DFT results

Q: What does r2SCAN molecular dynamics give for one impact of a neutral 35 eV Ar atom on rearranged form of bare β-Si3N4(0001) (incident along the normal, on a line that passes 1.78 Å from N 0.8 Å below the top and 0.46 Å from Si 1.9 Å below the top, slab at 0 K, depths below the host's highest atom, negative above it) (remark: one trajectory, not a mean)?
A: The depth of the impinging particle after 1 fs of simulation time is -2.12 Å, the depth of the impinging particle after 6 fs of simulation time is -1.47 Å, the depth of the impinging particle after 11 fs of simulation time is -0.82 Å, the depth of the impinging particle after 16.2 fs of simulation time is -0.17 Å, the depth of the impinging particle after 21.9 fs of simulation time is 0.46 Å and the depth of the impinging particle after 24.9 fs of simulation time is 0.69 Å.

Task: estimate the r2SCAN molecular dynamics result for one impact of a neutral 50 eV Ar atom on α-cristobalite SiO<sub>2</sub>(101) with 4.9 single silanols per nm² (perpendicular impact on a slab at 0 K, lateral offsets of 0.60 Å from H lying 0.1 Å above the uppermost host atom and 1.31 Å from O lying 0.3 Å below it, depth positive below that atom) (remark: the slab is thin for this impact; one trajectory, not a mean).
Answer: depth of the impinging particle after 28.9 fs of simulation time 0.87 Å, depth of the impinging particle after 34.8 fs of simulation time 1.48 Å, depth of the impinging particle after 53.6 fs of simulation time 3.22 Å, depth of the impinging particle after 74.9 fs of simulation time 4.85 Å, depth of the impinging particle after 167.1 fs of simulation time 4.31 Å and depth of the impinging particle after 272 fs of simulation time 3.75 Å

Q: What does r2SCAN molecular dynamics give for one impact of a neutral 25 eV Kr atom on fluorinated monoclinic HfO2(-111), with 18.3 F per nm² (incident along the normal, on a line that passes 1.14 Å from F 1.0 Å above the top and 1.30 Å from Hf 0.5 Å below the top, slab at 0 K, depths below the host's highest atom, negative above it) (remark: one trajectory, not a mean)?
A: The depth of the impinging particle after 1.3 fs of simulation time is -4.13 Å, the depth of the impinging particle after 9.8 fs of simulation time is -3.48 Å, the depth of the impinging particle after 18.4 fs of simulation time is -2.84 Å, the depth of the impinging particle after 27.1 fs of simulation time is -2.22 Å, the depth of the impinging particle after 38.7 fs of simulation time is -1.52 Å and the depth of the impinging particle after 52.8 fs of simulation time is -0.87 Å.

Q: What does r2SCAN molecular dynamics give for one impact of a neutral 25 eV Ar atom on initially clean Si(100)-p(2×2) buckled-dimer surface with F at a coverage of 8.5 × 10¹⁴ cm⁻² (perpendicular impact on a slab at 0 K, lateral offsets of 0.78 Å from F lying 1.4 Å above the uppermost host atom and 0.24 Å from Si lying 0.1 Å below it, depth positive below that atom) (remark: one trajectory, not a mean)?
A: The depth of the impinging particle after 1.2 fs of simulation time is -4.58 Å, the depth of the impinging particle after 7.1 fs of simulation time is -3.93 Å, the depth of the impinging particle after 13 fs of simulation time is -3.28 Å, the depth of the impinging particle after 20.4 fs of simulation time is -2.57 Å, the depth of the impinging particle after 29.6 fs of simulation time is -1.97 Å and the depth of the impinging particle after 41.1 fs of simulation time is -1.42 Å.